1. trigonal C2N4NbTi5 [P3m1], point defect Vac(C)⁰ (site 1 of 2), vs. pure elements, 48 atoms/cell: DFT-PBEsol formation energy 1.01 eV